Computed values

- NiAs-type SnCu, ε_biax = +2% in the (0001) plane, all other strains zero: HSE06 hybrid DFT (remark: without LO-TO splitting) maximum zone-center phonon frequency (no LO-TO splitting) 218 cm^-1
- Ru3As2 in P-3m1: optB88-vdW (remark: without LO-TO splitting) maximum zone-center phonon frequency (no LO-TO splitting) 282 cm^-1
- Ti2PtIn intermetallic in P4/mmm, #123: SevenNet-l3i5 (machine-learned potential) (remark: without LO-TO splitting) maximum zone-center phonon frequency (no LO-TO splitting) 230 cm^-1
- tin zinc oxide (SnZnO2) in P63mc, #186: r²SCAN+rVV10 (remark: without LO-TO splitting) maximum zone-center phonon frequency (no LO-TO splitting) 509 cm^-1
- potassium cobalt oxide (KCoO2) in P4/nmm, #129, +1% equibiaxial strain in (001): PET-OMat-S (machine-learned potential) (remark: not the ground state; without LO-TO splitting) maximum zone-center phonon frequency (no LO-TO splitting) 749 cm^-1
- KVOBr3Cl in P1: r²SCAN+rVV10 (remark: without LO-TO splitting) maximum zone-center phonon frequency (no LO-TO splitting) 971 cm^-1
- mercury chromium fluoride (HgCrF6) in R-3, #148: r2SCAN meta-GGA (remark: without LO-TO splitting) maximum zone-center phonon frequency (no LO-TO splitting) 614 cm^-1
- Rh2PdZn3 intermetallic in P4/mmm, #123, at p = 8 GPa: DFT (PBEsol) (remark: without LO-TO splitting) maximum zone-center phonon frequency (no LO-TO splitting) 250 cm^-1
- sodium silver chloride (NaAg4Cl5) in I4/mmm, #139, uniaxial strain ∥ [001]: +0.75%: HSE06 hybrid DFT (remark: without LO-TO splitting) maximum zone-center phonon frequency (no LO-TO splitting) 186 cm^-1
- rhenium boride (ReB2) in P63/mmc, #194: HISS (remark: without LO-TO splitting) maximum zone-center phonon frequency (no LO-TO splitting) 847 cm^-1
- Cu2HgSiSe4 in I-42m: rev-vdW-DF2 (remark: without LO-TO splitting) maximum zone-center phonon frequency (no LO-TO splitting) 379 cm^-1
- RbCd4P2Sb in R-3m, #166: MACE-MPA-0 (machine-learned potential) (remark: without LO-TO splitting) maximum zone-center phonon frequency (no LO-TO splitting) 235 cm^-1
- Sr3GeO5 in P-43m, #215, at p = 5 GPa: DFT (PBEsol) (remark: without LO-TO splitting) maximum zone-center phonon frequency (no LO-TO splitting) 766 cm^-1
- Cr3N in P-6m2, on the lattice of Co3N: PET-OMat-S (machine-learned potential) (remark: without LO-TO splitting) maximum zone-center phonon frequency (no LO-TO splitting) 578 cm^-1
- TaNbSi3C5 in P3m1: DFT (PBEsol) (remark: without LO-TO splitting) maximum zone-center phonon frequency (no LO-TO splitting) 788 cm^-1
- chalcopyrite BeSiN2: DFT (PBEsol) (remark: without LO-TO splitting) maximum zone-center phonon frequency (no LO-TO splitting) 884 cm^-1
- Nb6MoRh intermetallic in Cmmm, #65: PET-MAD-S 1.6 (machine-learned potential) (remark: without LO-TO splitting) maximum zone-center phonon frequency (no LO-TO splitting) 213 cm^-1
- SrIn2P2 in R-3m: DFT (PBEsol) (remark: without LO-TO splitting) maximum zone-center phonon frequency (no LO-TO splitting) 271 cm^-1
- magnesium lead sulfide (MgPb3S4) in C2/m, #12: HSE06 hybrid DFT (remark: without LO-TO splitting) maximum zone-center phonon frequency (no LO-TO splitting) 262 cm^-1
- LaHfRh2 in P4/mmm: DFT-LDA (remark: without LO-TO splitting) maximum zone-center phonon frequency (no LO-TO splitting) 176 cm^-1
- SrPdH4 in Immm, +3% shear strain between [001] and [100]: vdW-DF2 (remark: without LO-TO splitting) maximum zone-center phonon frequency (no LO-TO splitting) 1831 cm^-1
- KClF6 in R-3, #148, uniaxial strain ∥ [11-20]: +1.5%: r2SCAN meta-GGA (remark: without LO-TO splitting) maximum zone-center phonon frequency (no LO-TO splitting) 573 cm^-1
- Ag3Au2Zn in P4/mmm: DFT (PBEsol) (remark: without LO-TO splitting) maximum zone-center phonon frequency (no LO-TO splitting) 163 cm^-1
- zinc tin oxide (ZnSnO3) in R32, #155: r2SCAN meta-GGA (remark: without LO-TO splitting) maximum zone-center phonon frequency (no LO-TO splitting) 675 cm^-1